RPBE ΔSCF on r2SCAN+rVV10 geometries predicts that a Mo atom (bonded to 6 F) of intact adsorbed MoF6 on Mo(110) slab with a p(2×1) array of O adatoms in threefold-coordinated hollows (½ monolayer) (surface concentration Γ = 0.89 nm⁻²) (remark: its lab check passed, but had no case like this; partly dissociated, with a bond stretched by over 18%; at best metastable, as a reacted form is lower; a bond of the surface opens; about the mean of a spin-split line; less sure for a transition metal in a compound) has a core-level Mo 3d5/2 binding energy (from the Fermi level, calibrated to one measured line) of 229.53 eV and a core-level Mo 3d5/2 binding-energy shift (relative to the substrate's own line) of 1.64 eV.

transition-state theory on optB88-vdW//r2SCAN+rVV10 gives the reaction [C4H9O3P]H* + Hf(NEtMe)4 → [C4H9O3P]Hf(NEtMe)3* + HNEtMe (Hf(NEtMe)4 = tetrakis(ethylmethylamido)hafnium) at a full inhibitor layer of butylphosphonic acid (bound by BuPO3H2 → PC4H10O3* + ½ H2; 5.4 per nm²), less one molecule per cell, on bare Cu(111) (1.48 nm² cell, gas at 10 Pa) (remark: not checked against measurements; an unconfirmed saddle; the reference layer relaxed to a lower form; with estimated vibrations) a Arrhenius activation energy of the reaction from the adsorbed state (250 °C) of 1.49 eV, a log10 of the rate constant of the reaction from the adsorbed state in s⁻¹ (250 °C) of -3.5 and a log10 of the reaction probability per collision (250 °C) of -16.7.